Computed values

MgAl₂Se₄ (I4̄2m, no. 121) by rev-vdW-DF2 -> CBM effective mass 0.18 mₑ
cubic BP, ε_biax = -2% in the (110) plane by GGA-PBEsol -> lowest optical phonon frequency at Γ (imaginary shown as negative) 826.7 cm^-1, orientation-averaged phonon thermal conductivity at 300 K 596.5 W m⁻¹ K⁻¹, average κL at 300 K (isotopically pure) 680.9 W m⁻¹ K⁻¹; vs observed: unstrained BP (F-43m): thermal conductivity 490 W/(m K)
2H-TaSe₂, sheared by +1.12% between the [11̄00] and [0001] axes by DFT-LDA -> mean density of states in a window of roughly ±0.2 eV centred on EF 0.837 states/eV per atom, strain energy 0.065 meV per atom, shear stress 0.088 GPa
Hf₂WIn (P4/mmm, no. 123) by rSCAN -> mean density of states in a window of roughly ±0.2 eV centred on EF 0.460 states/eV per atom, ⟨vF⟩ 4.938 10⁵ m/s